First-principles data

## the reactant complex of the gas-phase ligand exchange NbH3Cp2 + Zn(C2H5)2 → NbH2(C2H5)Cp2 + ZnH(C2H5), singlet
ωB97M-V//ωB97X-D3(BJ) results
remark: not checked against measurements
relative enthalpy at 298 K (vs. separated reactants): -45.1 kJ mol⁻¹

## [VF(OH)₂(H₂O)₃](aq), oct., spin mult. 3
ωB97M-V/SMD//B3LYP-D4 with no outer waters results
highest occupied orbital eigenvalue ε_H: -8.690 eV
LUMO energy (may be a diffuse state): 0.594 eV
solvation free energy (continuum model): -163.1 kJ mol⁻¹
electric dipole moment: 7.48 D

## (0001) surface of AlN with three fluorine atoms for every four outermost aluminum atoms, C atom (bonded to O and 2 C; one of 2 alike) of intact adsorbed acetylacetone (enol), surface coverage 1.00 nm⁻²
r2SCAN ΔSCF on r2SCAN+rVV10 geometries results
remark: not checked against measurements; the slab has an unscreened polarization field; a bond of the surface opens; less sure, as electrons probably drifted into a level that the hole pulls down
C 1s core-level shift (CLS) vs. C bonded to O and 2 C in gas-phase Hacac (C–O 1.25 Å, C–C 1.43–1.50 Å): 0.84 eV
final-state (screening) part of the C 1s shift (relative to C bonded to O and 2 C in gaseous Hacac, C-O 1.25 Å, C-C 1.43 to 1.50 Å): -1.28 eV

## 4H-SiC, S substituting for C paired with a Si vacancy (S_C–V_Si), 4H polytype, charge -1, spin 1/2, on the hexagonal site of C and the quasi-cubic site of Si, about C1 symmetry, nucleus: C with 4 Si at 1.87 to 1.91 Å, 2.91 Å from the atom with the most spin
DD-PBE0 on HSE06 geometries results
A_iso(¹³C): 16.4 MHz
dipolar ¹³C hyperfine coupling constant T (A∥ = a_iso + 2T): 4.98 MHz
integrated spin magnetization in the atom's Voronoi volume: 0.045 electrons

## (2×2) reconstruction of clean GaAs(111)B, neutral Si atom on As's site, 1.66 nm² surface cell
r2SCAN+rVV10 results
remark: this method missed its lab check
E_seg, L5 → adatom position (negative if favorable): -0.38 eV
segregation energy from the fifth atomic layer to an adatom-bearing site in the top atomic layer (negative if favorable): -0.13 eV
E_seg from atomic layer 5 to a 3-fold surface-layer site (negative if favourable): 0.15 eV
segregation energy E_seg in the third atomic layer relative to the fifth (negative if favourable): 0.03 eV

## V-substituted Si₃Ge (P-4m2, 2.08% of Si atoms replaced, dopant density 7.5×10²⁰ cm⁻³), ordered alloy, neutral dopants (periodic supercell), site neighbored by 2 Si and 2 Ge, pristine r2SCAN lattice, site symmetry mm2, spin-orbit coupling excluded
TASK on r2SCAN geometries results
remark: not checked against measurements; another form is close in energy, and other methods may prefer it
net magnetic moment per dopant: 1.14 μB
spin magnetic moment at the V site: 1.68 μB
spin magnetic moment on the atoms coordinating V: -0.29 μB

## amorphous InGaO_x (In/Ga = 1/1), O atom (neighbours Ga at 1.87 Å (which has 4 O), Ga at 1.99 Å (5 O), In at 2.06 Å (4 O); 3.91 Å from the defect) at an O vacancy (charge 0; the missing O was bonded to 3 Ga; nearest metals Ga at 1.4 Å, Ga at 1.9 Å, Ga at 2.3 Å, In at 3.4 Å and Ga at 3.7 Å)
HSE06 on r2SCAN geometries results
remark: such values missed their lab check; a learned potential made the glass
C_Q(¹⁷O): 5.47 MHz
electric field gradient asymmetry parameter: 0.35

## interstitial boron near the interface between amorphous Al₂O₃ and the underlying amorphous InGaZn₄O₇, z = 1.2 Å into a-InGaZn₄O₇ (z = 0 at interface 1), nearest bonded atoms 3 O at q = +3 and 3 O at q = +1
TASK results
remark: one site in one model; shallow levels aren't counted; its depth differs with its charge
thermodynamically stable charge state for all Fermi levels in the gap of amorphous InGaZn₄O₇: 3 e

## amorphous 10:1:1 indium-gallium-zinc oxide, In atom (bonded to 5 O; 3.66 Å from the defect) at an O vacancy (charge +2; the missing O was bonded to 3 In and 1 Ga; nearest metals Ga at 2.0 Å, In at 2.3 Å, In at 2.4 Å, In at 2.9 Å and In at 3.5 Å)
HSE06 on r2SCAN geometries results
remark: such values missed their lab check, which had only other elements; a learned potential made the glass; includes a lasting rearrangement of the glass
C_Q(¹¹⁵In): 234 MHz

## α-cristobalite SiO2(101) with 4.9 single silanols per nm², reaction O-Zr(C5H5)(NMe2)2* + NH3 → O-Zr(NH2)(NMe2)2* + CpH (co-reactant's ligand exchange; following O-H* + ZrCp(NMe2)3 → O-Zr(C5H5)(NMe2)2* + HNMe2; the grafted Zr is bonded to one O of the surface), 1.63 nm² cell
r2SCAN+rVV10 results
remark: not checked against measurements
E(pre-reaction complex) − E(surface) − E(gas-phase reactant): -0.70 eV
reaction energy with reactants and products at infinite separation: 1.11 eV
net energy change from isolated reactants to isolated products at the most favorable site examined: 1.04 eV
reaction energy from isolated reactants to adsorbed products (before desorption): 0.58 eV
E_des of the gas-phase product: 0.53 eV

## hafnon (HfSiO₄), Al substituting for Si paired with P substituting for Si (Al_Si–P_Si), ground-state structure at each charge state q
HSE results
remark: not checked against measurements
ε(+/0) − E_v: 0.42 eV
pressure coefficient of ε(+1/0) − E_V: -4 meV/GPa
pressure dependence of the (+1/0) level depth below E_C, d(E_C − E_T)/dP: 29 meV/GPa

## bare monoclinic HfO2(001), ordered monolayer of the carboxylic acid C7H5F9O2 (R-COOH → RCOO* + H*, R = 1H,1H,2H,2H-perfluorohexyl, H* on a surface anion), 3.79 molecules per nm², 1 per cell
optB88-vdW on rev-vdW-DF2 geometries results
remark: this kind of calculation missed its lab check; such changes were mostly too negative; the surface may rebuild to a lower form; includes a rearrangement of the surface
work function shift relative to the uncoated surface, from the vacuum potential step in the absence of band bending: -0.03 eV

## Cu substituting for W at the coincidence interface of tetragonal WSi2(110) with N-terminated TiN(111), one solute atom per 0.71 nm², matched at 4:9 surface cells, rotated by 0.2°, TiN strained by 1.2% and 0.4%
r²SCAN results
remark: not checked against measurements; an idealized interface, with no sites tried inside the TiN; the fracture surfaces are metastable
free-surface segregation energy (substitutional, bulk WSi₂ reference, solute on the WSi₂ fracture face, negative = binding): -4.17 eV

## distorted form of the adsorbate-free c-TaN(100) surface, Cl atom (in Cl4MoO; bonded to Mo, and to Ta of the surface; one of 3 alike) of reacted MoOCl4 (split into Cl4Mo (on N and Ta) and O (on Ta)), surface coverage 0.65 nm⁻²
r2SCAN on r2SCAN+rVV10 geometries results
remark: the thin slab distorts; the surface is metastable, as it has a lower form; other products may be lower
atoms-in-molecules (AIM) charge on Cl in the ground state: -0.57 e
q_Bader(Cl) with the core hole (hole charge included): -0.03 e
gain in QTAIM electron population of the adsorbate due to the core hole (exaggerates the charge transfer): 0.65
highest minus lowest initial-state Cl 2p3/2 core-level shift (CLS) among like atoms: 0.47 eV

## cubic NbC in Fm3̄m, interstitial O atom (Oᵢ), energetically most favorable site, gaseous O₂ as the O reservoir
r2SCAN+rVV10 on rescaled r2SCAN geometries results
remark: not checked against measurements; the defect's cell may have distorted, which slightly raises its energy
solution energy without ZPE correction: 1.28 eV
energy of dissolution (r2SCAN ZPVE included): 1.29 eV

## Si3N4 on the polar faces of Al0.25Ga0.75N, Al atom (bonded to 4 N at 1.88 to 1.91 Å; 4.5 Å from the defect's centre; 5.8 Å into the Al0.25Ga0.75N from the interface at the metal face (0001) of Al0.25Ga0.75N) at interstitial H (charge +1; 3.9 Å into the Al0.25Ga0.75N from the interface at the metal face (0001) of Al0.25Ga0.75N) in a stack
HSE06 ΔSCF results
remark: atoms' shifts narrowly missed their lab check; one small model of the interface; the frozen core made Al's shifts 12% off in test molecules
ΔE_B(Al 2p) relative to the same atom in the defect-free system: 0.27 eV

## germanium dangling bond back-bonded to three oxygen atoms near the interface of GeO₂ with Ge(110), in the amorphous GeO₂, 2.0 Å away from interface 2
HSE results
remark: one site in one model
net magnetic moment (spin only) in charge state +1: 0.00 μB
shortest interatomic distance from the Ge atom to a bonded neighbour, O, charge state +1: 1.696 Å
intrinsic atomic orbital charge, Ge atom, q = +1: 1.62 e

## N₂O(ads) → NO(ads) + N(ads) on Ru(0001) with 2.9 nm⁻² of preadsorbed trimethylenemethane, 1.02 nm² cell, tmm: trimethylenemethane
harmonic transition-state theory on r2SCAN+rVV10//rev-vdW-DF2 results
remark: the same calculation in rev-vdW-DF2 missed its lab check on clean surfaces' barriers
200 °C forward rate constant, log10(k/s⁻¹): 10.4
300 °C forward rate constant, log10(k/s⁻¹): 10.9
400 °C forward rate constant, log10(k/s⁻¹): 11.2
log10 of the reverse rate constant in s⁻¹ at 300 °C, per site at unit coverages: -7.4
log₁₀ of the reaction probability per gas-surface collision at 300 °C, without blocking by the layer: 0.0

## Hf on Al's site near the interface of amorphous HfO2 on amorphous Al2O3, 1.1 Å into the amorphous Al2O3 from interface 1, at a site bonded to 5 O
HSE results
remark: one site in one model
net magnetic moment (spin only) in charge state +1: 0.00 μB
shortest interatomic distance from the Hf atom to a bonded neighbour, O, charge state +1: 2.014 Å
intrinsic atomic orbital charge, Hf atom, q = +1: 1.63 e

## Si on Ga's site near the interface of SiO2 on the polar faces of GaN, 3.3 Å into the GaN from interface 1, the Ga face, (0001), of GaN against SiO2
r²SCAN results
remark: one site in one model; shallow levels aren't counted
equilibrium charge state with E_F = E_VBM of GaN: 1 e
lowest-energy charge state with the Fermi level at the GaN CBM: 0.00 e

## VSi2 in P6222, B trapped at a vacancy of V
RPBE on rescaled r2SCAN geometries results
remark: not checked against measurements
base-10 logarithm of the number of vacancies per host atom needed to bind half of the boron atoms at 100 °C: -6.5
base-10 logarithm of the number of vacancies per host atom needed to bind half of the boron atoms at 400 °C: -4.1
base-10 logarithm of the number of vacancies per host atom needed to bind half of the boron atoms at 800 °C: -3.0

## amorphous InGaO_x (In/Ga = 1/5), Ga atom (bonded to 5 O; 3.21 Å from the defect) at an O vacancy (charge +2; the missing O was bonded to 3 Ga; nearest metals Ga at 1.8 Å, Ga at 2.0 Å, Ga at 2.3 Å, Ga at 2.5 Å and Ga at 3.2 Å)
LAK on r2SCAN geometries results
remark: such values missed their lab check; a learned potential made the glass; includes a lasting rearrangement of the glass
C_Q (e²qQ/h) of ⁷¹Ga: 27.2 MHz

## the reaction (CH3)3CNH2* → CH3C(CH2)(CH3)NH2* + H* on Mo(110) precovered with 2.7 CH2CHCH2 per nm², 1.12 nm² cell
r2SCAN+rVV10//rev-vdW-DF2 results
remark: the same calculation in rev-vdW-DF2 missed its lab check on clean surfaces' barriers; any barrier to entering the layer is left out
transition-state energy relative to the gas-phase reactant: -0.39 eV

## overlayer of Al₂O₃ on (001)-oriented In₀.₅Ga₀.₅As terminated by arsenic atoms, Al atom (bonded to 4 O at 1.72 to 1.84 Å; bonded to the added O; 1.0 Å into the amorphous Al2O3 from the interface) at an As dangling bond (backed by one Al, one Ga and one In) with O in place of the As (charge 0; 0.7 Å into the In0.5Ga0.5As from the interface) in a stack
PBEsol ΔSCF on HSE06 geometries results
remark: atoms' shifts narrowly missed their lab check; one small model of the interface; the alloy is an ordered stand-in; the frozen core made Al's shifts 12% off in test molecules
ΔE_B(Al 2p) relative to the same atom in the defect-free system: -0.19 eV
initial-state part of the defect-induced Al 2p BE shift (same atom, with vs. without the defect): -0.65 eV
contribution of final-state screening to the aluminum 2p XPS shift compared with the same atom without the defect: 0.46 eV

## near-interface O vacancy at the nitrided SiO₂/Si(001) interface, 5.4 Å from interface 1 on the amorphous SiO₂ side, bonded to 2 Si atoms, E_F at the valence-band top of Si, relative to molecular O₂
HSE results
remark: one site in one model; not checked against measurements
formation energy for a defect charge of 0: 5.04 eV

## gaseous MnI(CO), name: carbonyliodomanganese
binary-encounter-Bethe (BEB) theory on G0W0 levels//ωB97X-D3(BJ) results
remark: not checked against measurements
Maxwellian electron-impact ionization rate coefficient at T_e = 2 eV: 7.5e-16 m³/s
Maxwellian electron-impact ionization rate coefficient at T_e = 3 eV: 4.7e-15 m³/s
Maxwellian electron-impact ionization rate coefficient at T_e = 5 eV: 2.4e-14 m³/s
Maxwellian electron-impact ionization rate coefficient at T_e = 10 eV: 1e-13 m³/s

## SiH2I adsorbed on Si-terminated IrSi(011) (axes b < a < c) precovered with 4.4 PF3 per nm², surface cell area 1.57 nm²
optB88-vdW//rev-vdW-DF2 results
remark: the same calculation in rev-vdW-DF2 missed its lab check on clean surfaces; an adsorbed state may be short-lived
formation energy taking SiH₄(g), HI(g) and H₂(g) as reference states: -0.94 eV
shift in adsorption energy vs. the clean surface (positive if weaker): 1.52 eV

## amorphous GaZnO_x (Ga/Zn = 5/1), Ga atom (neighbours O at 1.78, 1.86, 1.89 and 1.95 Å; nearest metal Zn at 3.11 Å; 4.55 Å from the defect) at an O vacancy (charge +1; the missing O was bonded to 3 Ga; nearest metals Ga at 1.5 Å, Ga at 1.7 Å, Ga at 3.0 Å, Ga at 3.2 Å and Ga at 3.6 Å)
r²SCAN results
remark: a learned potential made the glass; this form is never the stable one in HSE06
integrated s spin density within the atom's PAW sphere: 0.001 electrons
p-projected spin density integrated over the atomic PAW sphere: 0.002 electrons
d-orbital spin population in the atom's PAW sphere: 0.001 electrons

## OH-terminated a-InGaZnO₄, reconstructed, with 3.4 Br/nm² substituted for OH, recoil ejection of Zn from the surface, out-of-plane outward kick to Zn, surface bonds 3 Zn-O and 1 Zn-Br, 1.80 Å below the highest atom, 1.16 nm² cell, T 0 K
HSE06 on r2SCAN geometries results
remark: not checked against measurements; a learned potential made the glass
energy required to fully detach neutral Zn without re-optimisation of any atomic positions: 7.52 eV

## an O vacancy near the interface of Al2O3 on In-terminated InP(001), 1.1 Å into the amorphous Al2O3 from interface 1, the upper cation-terminated (001) face of InP against Al2O3, total charge +1, reaction: H in the O vacancy → the vacancy + H on a nearby anion
HSE results
remark: one path at one site in one model; the products have a lower arrangement; the end differs between HSE06 and r2SCAN; not checked against measurements
reverse barrier: 0.31 eV
energy change of the reaction (products minus reactants): 0.48 eV

## protonolysis reaction TaCl₂F₃(g) + HCl(g) → TaCl₃F₂(g) + HF(g)
transition-state theory with Eckart tunneling on PW6B95-D3(BJ)//ωB97X-D3(BJ) results
remark: the same calculation in ωB97M-V missed its lab check on rates
log10 of the high-pressure-limit rate constant (cm³ molecule⁻¹ s⁻¹) at 100 °C: -17.1
log10 of the high-pressure-limit rate constant (cm³ molecule⁻¹ s⁻¹) at 200 °C: -16.3
log10 of the high-pressure-limit rate constant (cm³ molecule⁻¹ s⁻¹) at 300 °C: -15.8
log10 of the high-pressure-limit rate constant (cm³ molecule⁻¹ s⁻¹) at 400 °C: -15.4

## c-In₂O₃, Ag substituting for In (Ag_In), on In bonded to 6 O at 2.18 Å on average, magnetization 0 μB per cell at charge +2 and 1 μB per cell at charge +1
HSE results
remark: the host itself traps this carrier about as well
ε(2+/+) − E_v: 0.49 eV
E_c − ε(2+/+): 2.11 eV